DFT results

| compound | system | method | E_surf [J m-2] |
|---|---|---|---|
| Ga3Li4Si3O12Br sodalite | (110) surface, terminated by half a plane of Li2Br over O | r2SCAN | 1.03 |